Task: estimate the r2SCAN meta-GGA result for triclinic BaCa(O₂)₂ in P1̄.
Answer: volumetric mass density 4.42 g cm⁻³, energy relative to competing phases 73 meV per atom and cohesive energy 4.61 eV per atom

Task: estimate the r2SCAN+rVV10 result for I3Br in P-1.
Answer: volumetric mass density 4.54 g cm⁻³, energy relative to competing phases 35 meV per atom and cohesive energy 1.48 eV per atom

Q: What does r2SCAN meta-GGA give for orthorhombic Fe₃Zn in Cmmm?
A: The volumetric mass density is 7.93 g cm⁻³, the energy relative to competing phases is 10 meV per atom, the cohesive energy is 3.87 eV per atom and the density of states at the Fermi energy is 0.36 per eV per atom.

Task: estimate the r2SCANh result for triclinic NaSr₃Zr₄(AsO₄)₈ in P1.
Answer: volumetric mass density 4.07 g cm⁻³ and energy relative to competing phases 51 meV per atom

Task: estimate the r2SCAN meta-GGA result for tetragonal Ba₃Ti₂O₇ in I4/mmm.
Answer: volumetric mass density 6.01 g cm⁻³, energy relative to competing phases 7 meV per atom and cohesive energy 6.28 eV per atom

Q: What does r2SCAN meta-GGA give for tetragonal TiTaSi in I4/mmm?
A: The volumetric mass density is 9.13 g cm⁻³, the energy relative to competing phases is 76 meV per atom, the cohesive energy is 6.37 eV per atom and the density of states at the Fermi energy is 0.40 per eV per atom.

Task: estimate the r2SCAN+rVV10 result for rhombohedral Tl₂PbCr₂O₈ in R3̄m.
Answer: volumetric mass density 7.00 g cm⁻³, energy relative to competing phases -8 meV per atom and cohesive energy 4.59 eV per atom

Q: What does r2SCAN meta-GGA give for tetragonal Sr₃CoON₂ in P4/mmm?
A: The volumetric mass density is 4.78 g cm⁻³, the energy relative to competing phases is 8 meV per atom and the cohesive energy is 4.55 eV per atom.